r2SCAN meta-GGA predicts that an O atom (bonded to 2 In, 1 Ga and 1 Zn; 3.03 Å from the defect) at interstitial H (charge -1; as a hydroxyl; nearest metals Ga at 2.5 Å, Ga at 2.5 Å, Ga at 2.8 Å, In at 2.8 Å and In at 3.0 Å) in amorphous In-Ga-Zn oxide (In:Ga:Zn = 1:2:1) (remark: such values missed their lab check; a learned potential made the glass; it may ionize in a larger cell; metals trap two of the electrons, and in HSE06 such forms are almost never as stable as charge +1; includes a lasting rearrangement of the glass) has a nuclear quadrupole coupling constant C_Q of ¹⁷O of -1.79 MHz and an electric field gradient asymmetry parameter of 0.66. LAK on r2SCAN geometries predicts that an O atom (bonded to 1 Ga and 3 Zn; 3.58 Å from the defect) at an O vacancy (charge +2; the missing O was bonded to 1 Ga and 3 Zn; nearest metals Ga at 2.1 Å, Zn at 2.4 Å, Zn at 2.4 Å, Zn at 2.6 Å and Zn at 3.3 Å) in amorphous Ga-Zn-O with Ga:Zn = 1:2 (remark: such values missed their lab check; a learned potential made the glass; includes a lasting rearrangement of the glass) has a nuclear quadrupole coupling constant C_Q of ¹⁷O of 2.71 MHz. LAK on r2SCAN geometries predicts that an O atom (bonded to 4 In; 2.62 Å from the defect) at interstitial H (charge -1; as H on metal; nearest metals In at 1.9 Å, In at 2.0 Å, In at 2.6 Å, In at 3.2 Å and In at 3.5 Å) in amorphous In-Zn oxide (In:Zn = 1:1) (remark: such values missed their lab check; a learned potential made the glass; usually not the lowest form at this charge) has a nuclear quadrupole coupling constant C_Q of ¹⁷O of -2.32 MHz. LAK on r2SCAN geometries gives an O atom (bonded to 2 In and 1 Ga; 3.64 Å from the defect) at an O vacancy with one H 2.5 Å away (charge -1; as H on metal; the missing O was bonded to 4 In; the metals nearest to the vacant site are In at 1.9 Å, In at 2.0 Å, In at 2.0 Å, In at 2.4 Å and In at 3.7 Å) in amorphous 4:1:1 indium-gallium-zinc oxide (remark: such values missed their lab check; a learned potential made the glass; the structure isn't a minimum in HSE06; it may ionize in a larger cell; metals trap two of the electrons, and in HSE06 such forms are almost never as stable as charge +1; includes a lasting rearrangement of the glass) a nuclear quadrupole coupling constant C_Q of ¹⁷O of 4.77 MHz. r2SCAN with semicore states gives an O atom (bonded to 3 Zn at 1.84 to 1.93 Å) in amorphous 1:3:6 indium-gallium-zinc oxide (pristine, quenched model 8) (remark: such values missed their lab check; a learned potential made the glass) a nuclear quadrupole coupling constant C_Q of ¹⁷O of 3.50 MHz. LAK on r2SCAN geometries predicts that an O atom (of a hydroxyl; neighbours Ga at 1.87 Å (which has 4 O), Ga at 2.06 Å (5 O); H at 0.972 Å; 0.97 Å from the defect) at interstitial H (charge +1; as a hydroxyl; nearest metals Ga at 2.4 Å, Ga at 2.5 Å, Ga at 2.6 Å, Ga at 2.8 Å and Ga at 3.1 Å) in amorphous In-Ga-O with In:Ga = 1:5 (remark: such values missed their lab check; a learned potential made the glass; includes a lasting rearrangement of the glass) has a nuclear quadrupole coupling constant C_Q of ¹⁷O of 6.79 MHz and an electric field gradient asymmetry parameter of 0.81. LAK on r2SCAN geometries gives an O atom (bonded to 3 In and 1 Ga; 3.12 Å from the defect) at an O vacancy holding two H (charge +2; as one H on metal and a hydroxyl; the missing O was bonded to 2 In and 2 Ga; nearest metals Ga at 1.8 Å, In at 2.4 Å, Ga at 2.4 Å, In at 2.4 Å and Ga at 3.4 Å) in amorphous In-Ga-O with In:Ga = 3:1 (remark: such values missed their lab check; a learned potential made the glass) a nuclear quadrupole coupling constant C_Q of ¹⁷O of 2.60 MHz. LAK on r2SCAN geometries gives an O atom (bonded to 3 In and 1 Zn at 2.11 to 2.39 Å) in amorphous In-Zn-O with In:Zn = 5:1 (pristine, quenched model 5) (remark: such values missed their lab check; a learned potential made the glass) a nuclear quadrupole coupling constant C_Q of ¹⁷O of -2.68 MHz. HSE06 on r2SCAN geometries predicts that an O atom (bonded to 1 In and 3 Zn; 3.33 Å from the defect) at an O vacancy (charge 0; the missing O was bonded to 1 In, 1 Ga and 2 Zn; nearest metals Zn at 1.6 Å, Zn at 1.6 Å, In at 2.0 Å, Ga at 2.3 Å and Zn at 3.3 Å) in amorphous In-Ga-Zn oxide (In:Ga:Zn = 2:1:3) (remark: such values missed their lab check; a learned potential made the glass) has a nuclear quadrupole coupling constant C_Q of ¹⁷O of 3.01 MHz. r2SCAN meta-GGA gives an O atom (bonded to 2 In and 1 Ga; 3.22 Å from the defect) at an O vacancy (charge 0; the missing O was bonded to 1 In and 2 Ga; nearest metals Ga at 1.5 Å, In at 1.9 Å, Ga at 2.4 Å, Ga at 3.3 Å and Ga at 3.7 Å) in amorphous 2:3:1 indium-gallium-zinc oxide (remark: such values missed their lab check; a learned potential made the glass) a nuclear quadrupole coupling constant C_Q of ¹⁷O of 4.94 MHz and an electric field gradient asymmetry parameter of 0.15. r2SCAN meta-GGA predicts that an O atom (bonded to 2 Ga and 1 Zn; 2.80 Å from the defect) at an O vacancy holding one H (charge +1; as H on metal; the missing O was bonded to 3 Ga; nearest metals Ga at 1.7 Å, Ga at 1.8 Å, Ga at 2.6 Å, Ga at 3.3 Å and Ga at 3.4 Å) in amorphous Ga-Zn oxide (Ga:Zn = 5:1) (remark: such values missed their lab check; a learned potential made the glass; includes a lasting rearrangement of the glass) has a nuclear quadrupole coupling constant C_Q of ¹⁷O of 5.73 MHz and an electric field gradient asymmetry parameter of 0.34. LAK on r2SCAN geometries predicts that an O atom (bonded to 3 Ga; 3.18 Å from the defect) at an O vacancy (charge +2; the missing O was bonded to 3 Ga; nearest metals Ga at 1.6 Å, Ga at 2.1 Å, Ga at 2.2 Å, Ga at 3.1 Å and Ga at 3.3 Å) in amorphous Ga2O3 (remark: such values missed their lab check; a learned potential made the glass; includes a lasting rearrangement of the glass) has a nuclear quadrupole coupling constant C_Q of ¹⁷O of 3.56 MHz.